La4B6O15 (C2/c) was studied in DFT-LDA, where its shear modulus equals 77 GPa and its Young modulus equals 199 GPa.
Hf3NiGe3 (C2/m) was studied in r2SCAN meta-GGA, where its ρ_calc equals 11.43 g cm⁻³, its formation energy with respect to competing phases equals 17 meV atom⁻¹, its cohesive energy Ec equals 5.78 eV/atom and its N(EF) equals 0.42 per eV per atom.
MgHfO₃ (#148) was studied in DD-RSH-CAM with spin-orbit coupling, where its calculated lowest direct band-to-band transition energy minus band gap in DD-RSH-CAM equals 0.00 eV.
Co₂Rh₃ (#166) was studied in r2SCAN meta-GGA, where its incompressibility equals 237 GPa.